| Compound | Functional | Lowest optical phonon at the zone centre (negative if imaginary) [cm⁻¹] |
|---|---|---|
| marcasite FeTe2 | MACE-MPA-0 (machine-learned potential) | 91.07 |